Simulation summary

formula; functional; remark; log10 of the backward rate constant in s⁻¹ (300 °C, per site at unit coverages)
reaction between adsorbed TiF4 and adsorbed H giving adsorbed TiF3 and adsorbed HF on Si-terminated C49-TiSi2(021) (indexed with a < c < b); harmonic transition-state theory on optB88-vdW//rev-vdW-DF2; "the same calculation in rev-vdW-DF2 missed its lab check on barriers; the surface itself rearranges; only an estimate, as no saddle converged"; 3.5